First-principles data

Calculations on Y4GaN3 (yttrium gallium nitride) (P6_3/mmc) with DFT-r2SCAN yield a mean Bader basin volume (Y) of 14.2 Å³, a mean Bader basin volume (Ga) of 31.5 Å³ and a mean Bader basin volume (N) of 16.4 Å³.
Calculations on BaPu2Se4 (barium plutonium selenide) (Cmcm) with r2SCAN+rVV10 yield a mean Bader basin volume (Ba) of 27.4 Å³, a mean Bader basin volume (Pu) of 21.8 Å³ and a mean Bader basin volume (Se) of 35.4 Å³.
Calculations on Cu3Au2Ga (Cmmm) with DFT-r2SCAN yield a mean Bader basin volume (Cu) of 11.5 Å³, a mean Bader basin volume (Au) of 18.4 Å³ and a mean Bader basin volume (Ga) of 13.3 Å³.
Calculations on the Li-Y-Os compound LiY2Os (Fm-3m) with DFT-r2SCAN yield a mean Bader basin volume (Li) of 3.7 Å³, a mean Bader basin volume (Y) of 18.0 Å³ and a mean Bader basin volume (Os) of 43.6 Å³.
With r2SCAN+rVV10, we obtain for NaLiPo (P4/nmm) a mean Bader basin volume (Na) of 11.0 Å³, a mean Bader basin volume (Li) of 4.0 Å³ and a mean Bader basin volume (Po) of 64.8 Å³.
With DFT-r2SCAN, we obtain for the Ti-Ta-Co compound Ti5TaCo6 (Cmmm) a mean Bader basin volume (Ti) of 9.9 Å³, a mean Bader basin volume (Ta) of 15.1 Å³ and a mean Bader basin volume (Co) of 16.3 Å³.
Calculations on the Ni-Cu-Al compound NiCu2Al3 (Cmmm) with DFT-r2SCAN yield a mean Bader basin volume (Ni) of 18.9 Å³, a mean Bader basin volume (Cu) of 16.2 Å³ and a mean Bader basin volume (Al) of 8.0 Å³.
Calculations on HfTiSi2 (hafnium titanium silicide) (Pmc2_1) with DFT-r2SCAN yield a mean Bader basin volume (Hf) of 14.3 Å³, a mean Bader basin volume (Ti) of 11.1 Å³ and a mean Bader basin volume (Si) of 19.2 Å³.
Calculations on Sc2Ti3Si4 (scandium titanium silicide) (P2_1/c) with DFT-r2SCAN yield a mean Bader basin volume (Sc) of 11.3 Å³, a mean Bader basin volume (Ti) of 11.1 Å³ and a mean Bader basin volume (Si) of 23.0 Å³.
With DFT-r2SCAN, we obtain for cubic Ba2BiSbO6 a mean Bader basin volume (Ba) of 23.7 Å³, a mean Bader basin volume (Bi) of 15.9 Å³, a mean Bader basin volume (Sb) of 8.9 Å³ and a mean Bader basin volume (O) of 14.3 Å³.
With DFT-r2SCAN, we obtain for Ti9ZnAl2 (P4/mmm) a mean Bader basin volume (Ti) of 14.6 Å³, a mean Bader basin volume (Zn) of 21.7 Å³ and a mean Bader basin volume (Al) of 22.3 Å³.
With DFT-r2SCAN, we obtain for Sr2RhIr3Sn4 (P-4m2) a mean Bader basin volume (Sr) of 18.5 Å³, a mean Bader basin volume (Rh) of 22.0 Å³, a mean Bader basin volume (Ir) of 27.2 Å³ and a mean Bader basin volume (Sn) of 20.5 Å³.
Calculations on Cs2LiVF6 (C2/m) with r2SCAN+U yield a mean Bader basin volume (Cs) of 34.2 Å³, a mean Bader basin volume (Li) of 2.9 Å³, a mean Bader basin volume (V) of 7.6 Å³ and a mean Bader basin volume (F) of 15.6 Å³.
Calculations on AuGaTe2 (gold gallium telluride) (P1) with r2SCAN+rVV10 yield a mean Bader basin volume (Au) of 27.4 Å³, a mean Bader basin volume (Ga) of 17.1 Å³ and a mean Bader basin volume (Te) of 38.2 Å³.
Calculations on TiAsSe4 (C2/m) with r2SCAN+rVV10 yield a mean Bader basin volume (Ti) of 9.6 Å³, a mean Bader basin volume (As) of 15.6 Å³ and a mean Bader basin volume (Se) of 28.1 Å³.
With r2SCAN+U, we obtain for MgMn2F6 (P42/mnm) a mean Bader basin volume (Mg) of 4.5 Å³, a mean Bader basin volume (Mn) of 10.1 Å³ and a mean Bader basin volume (F) of 14.5 Å³.
With DFT-r2SCAN, we obtain for the Hf-Ti-Mn compound HfTiMn2 (P4/mmm) a mean Bader basin volume (Hf) of 16.1 Å³, a mean Bader basin volume (Ti) of 12.2 Å³ and a mean Bader basin volume (Mn) of 18.5 Å³.
With DFT-r2SCAN, we obtain for the Rh-Al compound Rh5Al6 (Immm) a mean Bader basin volume (Rh) of 23.8 Å³ and a mean Bader basin volume (Al) of 5.9 Å³.
Calculations on Ba3Cr2PuO9 (P-3m1) with r2SCAN+U yield a mean Bader basin volume (Ba) of 21.1 Å³, a mean Bader basin volume (Cr) of 7.8 Å³, a mean Bader basin volume (Pu) of 13.4 Å³ and a mean Bader basin volume (O) of 12.3 Å³.
Calculations on DyOs2Si2 (dysprosium osmium silicide) (I4/mmm) with DFT-r2SCAN yield a mean Bader basin volume (Dy) of 15.5 Å³, a mean Bader basin volume (Os) of 21.6 Å³ and a mean Bader basin volume (Si) of 12.1 Å³.
Calculations on Ba4CaZr5O15 (barium calcium zirconium oxide) (I-42m) with DFT-r2SCAN yield a mean Bader basin volume (Ba) of 22.2 Å³, a mean Bader basin volume (Ca) of 13.5 Å³, a mean Bader basin volume (Zr) of 9.9 Å³ and a mean Bader basin volume (O) of 14.1 Å³.
Calculations on V6GeSb (Pm-3) with DFT-r2SCAN yield a mean Bader basin volume (V) of 12.0 Å³, a mean Bader basin volume (Ge) of 18.5 Å³ and a mean Bader basin volume (Sb) of 22.2 Å³.
With DFT-r2SCAN, we obtain for AcBeGeH (P3m1) a mean Bader basin volume (Ac) of 24.4 Å³, a mean Bader basin volume (Be) of 4.0 Å³, a mean Bader basin volume (Ge) of 33.5 Å³ and a mean Bader basin volume (H) of 8.1 Å³.
With DFT-r2SCAN, we obtain for Sc2SeS2 (Immm) a mean Bader basin volume (Sc) of 10.3 Å³, a mean Bader basin volume (Se) of 35.8 Å³ and a mean Bader basin volume (S) of 28.9 Å³.